| Compound | Space group | Method | Magnetization M [μB per atom] |
|---|---|---|---|
| MgBe2BP3O12 | P1, No. 1 | HSE06 | 0.00 |
| Th4UC5 | I4/m | r2SCAN | 0.08 |